{"compound": "monoclinic samarium niobate", "system": "(010) face", "method": "r²SCAN+rVV10", "remark": "4f levels left out", "semilocal electron affinity χ = E_vac − E_C [eV]": 3.36, "semilocal ionization energy [eV]": 7.49}
{"compound": "bismuth scandium oxide BiScO4", "space_group": "P2/c", "system": "(101) face", "method": "r²SCAN+rVV10", "remark": "about 1.3 eV less on a face of like energy", "semilocal electron affinity χ = E_vac − E_C [eV]": 5.50, "semilocal ionization energy [eV]": 7.09}
{"compound": "Cs2SHI", "space_group": "P2_1/m", "system": "(001) face", "method": "r²SCAN+rVV10", "remark": "about 0.5 eV less on a face of like energy", "semilocal electron affinity χ = E_vac − E_C [eV]": 1.38, "semilocal ionization energy [eV]": 5.23}
{"compound": "spinel magnesium chromite", "system": "(310) face", "method": "r²SCAN+rVV10", "semilocal electron affinity χ = E_vac − E_C [eV]": 2.44, "semilocal ionization energy [eV]": 5.21}
{"compound": "Ba3BO3As", "space_group": "P6_3/mmc", "system": "(10-12) face", "method": "r²SCAN+rVV10", "remark": "about 0.8 eV more on a face of like energy", "semilocal electron affinity χ = E_vac − E_C [eV]": 0.39, "semilocal ionization energy [eV]": 2.14}
{"compound": "rhombohedral cadmium titanate", "system": "(0001) face", "method": "r²SCAN+rVV10", "remark": "about 1.0 eV more on a face of like energy", "semilocal electron affinity χ = E_vac − E_C [eV]": 2.52, "semilocal ionization energy [eV]": 6.00}
{"compound": "Al2MgSiN4", "space_group": "I-42m", "system": "(110) face", "method": "r²SCAN", "remark": "from the mean of two faces 0.8 eV apart", "semilocal electron affinity χ = E_vac − E_C [eV]": 2.30, "semilocal ionization energy [eV]": 6.10}
{"compound": "orthorhombic beryllium silicon nitride", "space_group": "Pna2_1", "system": "(010) face", "method": "r²SCAN+rVV10", "semilocal electron affinity χ = E_vac − E_C [eV]": 1.32, "semilocal ionization energy [eV]": 7.07}
{"compound": "ordered CuAlTe0.5Se1.5", "space_group": "C2", "system": "(001) face", "method": "r²SCAN+rVV10", "semilocal electron affinity χ = E_vac − E_C [eV]": 3.87, "semilocal ionization energy [eV]": 5.25}
{"compound": "hexagonal perovskite Nb4Ba5O15", "system": "(0001) face", "method": "r²SCAN+rVV10", "semilocal electron affinity χ = E_vac − E_C [eV]": 2.05, "semilocal ionization energy [eV]": 5.24}
{"compound": "zirconium vanadium oxide ZrVO4", "space_group": "P2/c", "system": "(010) face", "method": "r²SCAN+rVV10", "remark": "about 0.5 eV less on a face of like energy", "semilocal electron affinity χ = E_vac − E_C [eV]": 5.46, "semilocal ionization energy [eV]": 5.73}
{"compound": "ordered MgTe0.75S0.25", "space_group": "Pmm2", "system": "(010) face", "method": "r²SCAN+rVV10", "remark": "from the mean of two faces 0.5 eV apart", "semilocal electron affinity χ = E_vac − E_C [eV]": 3.55, "semilocal ionization energy [eV]": 5.89}